Computed values

Cu2O [Cmme], neutral Li in an interstitial position, under +2.4% of biaxial strain in the (110) plane, 24-atom cell, O-rich by PBE => formation energy E_f 0.1 eV
Li2Si [R-3m], neutral Si-on-Li antisite (11-fold site), 24-atom cell, Si-rich by PBEsol => formation energy E_f 0.8 eV
CaPt3O4 [Pm-3n], neutral Pt-on-Ca antisite, 32-atom cell, from the pure elements by MACE-MPA-0 (machine-learned potential) => formation energy E_f 7.9 eV
Ti4CN3 [Cmmm], neutral C vacancy, 32-atom cell, from the pure elements by PET-OMAD-S (machine-learned potential) => formation energy E_f 1.2 eV